Calculated properties

| Compound | Symmetry | Case | experiment | Theory | Compression modulus [GPa] |
|---|---|---|---|---|---|
| HfPd$_9$Sn$_2$ | P4/mmm | - | - | PET-MAD-S 1.6 (machine-learned potential) | 144 |
| CaIn$_2$Sb | P4/mmm | on the lattice of CaIn2Bi | - | DFT-PBEsol | 35 |
| TiTa$_2$NbS$_8$ | P2/m | - | - | rVV10 | 47 |
| NbV$_4$Co$_5$ | P4/mmm | - | - | PET-OMat-S (machine-learned potential) | 205 |
| LuGaO$_3$ | Imma | - | - | SevenNet-0+D3(BJ) (machine-learned potential) | 180 |
| GaAs | P6$_3$/mmc | - | GaAs (F-43m): bulk modulus 75.5 GPa | BLYP | 50 |
| PtAuO$_2$ | P2/m | - | - | SevenNet-l3i5 (machine-learned potential) | 106 |
| Mg$_2$Pd$_2$TeSeO$_{12}$ | C2 | - | - | MACE-MPA-0 (machine-learned potential) | 110 |